Calculated properties

Formula & Symmetry & Case & Theory & Remark & Marcus activation energy for hole capture by the defect in charge state -1 [eV] \\
\hline
C & Fd-3m & Si on C's site next to a vacancy of C, net spin 2 μB at charge 0 and 1 μB at charge -1 & HISS & other motions may carry the capture; such barriers missed their lab check, and real ones can be far lower & 1.73 \\